r2SCAN run on Na2FeTiO4 (space group P2/m) finished: density = 4.16 g/cm³, energy above competing phases = 63 meV/atom, cohesive energy = 5.16 eV/atom